First-principles data

an O vacancy near the interface of amorphous La2O3 on amorphous SiO2, 3.3 Å into the amorphous SiO2 from interface 1, at a site bonded to 2 Si | HSE06 (remark: one site in one model; a metastable level; this method missed its lab check; includes rebonding) | vertical transition level relative to the a-La₂O₃ valence band maximum, q = +2 → +1: 4.05 eV | reorganization energy in the final charge state, q = +2 → +1: 2.93 eV | mass-weighted distortion ΔQ (+2/+1): 5.5 amu^½ Å